DFT results

According to HSE06, the cubic SrF2(110)/cubic GaAs(110) heterojunction (remark: this method missed its lab check) has a conduction band lineup (SrF2 measured from GaAs) of 1.55 eV.